Calculated properties

With spin-polarized r2SCAN+rVV10 on geometries relaxed without spin, we obtain for a short-circuited TiN(111)/AlN(0001)/TiN(111) capacitor with a wurtzite film and Ti-terminated electrodes (8 cation planes thick, rock-salt TiN strained to fit the film, abrupt single-domain model, with 1/3 N removed for each outermost cation at its top interface, polarized away from the top interface) (remark: not checked against measurements; includes any change in the interface's reconstruction) an energy change from the stoichiometric interface (relative to N2 at 0 K, uncorrected) of 4.13 eV per N removed.
With LDA on r2SCAN+rVV10 geometries, we obtain for a wurtzite Al0.67Sc0.33N(0001) capacitor with Ru(0001) electrodes under short-circuit boundary conditions (8 cation planes thick, ordered alloy with zigzag chains of the rarer cation, hcp Ru strained to fit the film, abrupt single-domain model, with 1/3 N removed for each outermost cation at its top interface, polarized away from the top interface) (remark: not checked against measurements; includes any change in the interface's reconstruction) an energy change from the stoichiometric interface (relative to N2 at 0 K, uncorrected) of 2.16 eV per N removed.
Calculations on a shorted capacitor of wurtzite AlN (0001) between Pt(111) electrodes (8 cation planes thick, fcc Pt strained to fit the film, abrupt single-domain model, with 1/3 N removed for each outermost cation at its top interface, polarized away from the top interface) with r2SCAN+rVV10 (remark: not checked against measurements; an electrode reconstructed; an electrode reconstructed in the reference capacitor; includes any change in the interface's reconstruction) yield an energy change from the stoichiometric interface (relative to N2 at 0 K, uncorrected) of 1.80 eV per N removed.